Computed values

Within r2SCAN with HSE06's shift, glassy Si–B–Ti–O (19.1 at.% Si, 12.4 at.% B, 3.9 at.% Ti and 64.6 at.% O) (remark: a learned potential made the glass) is found to have a calculated Tauc gap of 4.82 eV and a refractive index at 633 nm of 1.563. Within r2SCAN with HSE06's shift, glassy Al–Si–O (18.6 at.% Al, 17.9 at.% Si and 63.6 at.% O) (remark: a learned potential made the glass) is found to have a calculated Tauc gap of 6.33 eV and a refractive index at 633 nm of 1.570. Within r2SCAN with HSE06's shift, glassy Sn–In–Ga–O (17.2 at.% Sn, 9.9 at.% In, 9.5 at.% Ga and 63.4 at.% O) (remark: a learned potential made the glass) is found to have a calculated Tauc gap of 2.33 eV and a refractive index at 633 nm of 2.049. Within r2SCAN with HSE06's shift, glassy Si–B–Li–O (25 at.% Si, 6.4 at.% B, 6 at.% Li and 62.6 at.% O) (remark: a learned potential made the glass) is found to have a calculated Tauc gap of 7.50 eV and a refractive index at 633 nm of 1.485. glassy Si–B–O–N (26.4 at.% Si, 13 at.% B, 37.6 at.% O and 23.1 at.% N) was studied in r2SCAN with HSE06's shift (remark: a learned potential made the glass), where its calculated Tauc gap equals 5.02 eV and its refractive index at 633 nm equals 1.680. glassy Zr–Si–O (23.3 at.% Zr, 10 at.% Si and 66.7 at.% O) was studied in r2SCAN with HSE06's shift (remark: a learned potential made the glass), where its calculated Tauc gap equals 5.31 eV and its refractive index at 633 nm equals 1.976. Within r2SCAN with HSE06's shift, glassy InSbTe (atomic ratio In:Sb:Te = 12:48:40) (remark: a learned potential made the glass; this method failed a lab check: Tauc gap, between like materials) is found to have a calculated Tauc gap of 0.383 eV. Within r2SCAN with HSE06's shift, glassy GeSiSeS (atomic ratio Ge:Si:Se:S = 36:29:28:7) (remark: a learned potential made the glass; this method failed a lab check: Tauc gap, between like materials) is found to have a calculated Tauc gap of 1.14 eV. Within r2SCAN with HSE06's shift, amorphous Ge59Zr34Ba7 oxide (remark: a learned potential made the glass) is found to have a calculated Tauc gap of 5.14 eV and a refractive index at 633 nm of 1.859. glassy Hf–La–Al–O–N (26.2 at.% Hf, 11.1 at.% La, 2.4 at.% Al, 35.6 at.% O and 24.7 at.% N) was studied in r2SCAN with HSE06's shift (remark: a learned potential made the glass), where its calculated Tauc gap equals 3.31 eV and its refractive index at 633 nm equals 2.350. glassy Ti–La–O (24.3 at.% Ti, 10.9 at.% La and 64.9 at.% O) was studied in r2SCAN with HSE06's shift (remark: a learned potential made the glass), where its calculated Tauc gap equals 4.28 eV and its refractive index at 633 nm equals 2.256. Within r2SCAN with HSE06's shift, glassy La–Si–O–N (20.6 at.% La, 20.6 at.% Si, 31.7 at.% O and 27 at.% N) (remark: a learned potential made the glass) is found to have a calculated Tauc gap of 3.93 eV and a refractive index at 633 nm of 2.085. Within r2SCAN with HSE06's shift, glassy Al–Mg–Si–O (21.3 at.% Al, 17 at.% Mg, 4.3 at.% Si and 57.4 at.% O) (remark: a learned potential made the glass) is found to have a calculated Tauc gap of 5.18 eV and a refractive index at 633 nm of 1.648. glassy La–Ti–Hf–O (15.8 at.% La, 12.6 at.% Ti, 7.6 at.% Hf and 64 at.% O) was studied in r2SCAN with HSE06's shift (remark: a learned potential made the glass), where its calculated Tauc gap equals 4.54 eV and its refractive index at 633 nm equals 2.123. glassy Ti–Pb–O (30.6 at.% Ti, 4.2 at.% Pb and 65.3 at.% O) was studied in r2SCAN with HSE06's shift (remark: a learned potential made the glass), where its calculated Tauc gap equals 3.87 eV and its refractive index at 633 nm equals 2.399. Within r2SCAN with HSE06's shift, glassy Si–Mg–Al–O (16.1 at.% Si, 12.2 at.% Mg, 11 at.% Al and 60.8 at.% O) (remark: a learned potential made the glass) is found to have a calculated Tauc gap of 5.87 eV and a refractive index at 633 nm of 1.584.